Calculated properties

Y2GeI2 in R-3m, neutral Ge vacancy, 35-atom cell
functional: PBE+D3(BJ)
mean radial displacement of the defect's first coordination shell (positive outward): 0.041 Å
largest atomic shift in the host crystal: 0.058 Å

Al2Cu (10-10) surface in No. 164, 14.7 Å film
functional: EAM (force field)
surface energy per unit area: 1.3 J/m2